Simulation summary

Task: estimate the PBEsol+DMFT at 600 K, paramagnetic result for CaNiSi2O6 [C2/c] (double counting: following, bands: pbesol, kelvin: 600).
Answer: largest screened local moment along one axis from paramagnetic DMFT 1.89 μ_B and largest unscreened (instantaneous) local moment along one axis within DMFT 1.92 μ_B

Q: What does r²SCAN+DMFT at 600 K with no U on the anions, paramagnetic give for copper metasilicate [P21/c, #14] (double counting: following, bands: r2scan, kelvin: 600)?
A: The largest screened local moment along one axis from paramagnetic DMFT is 0.82 μ_B and the largest unscreened (instantaneous) local moment along one axis within DMFT is 0.91 μ_B.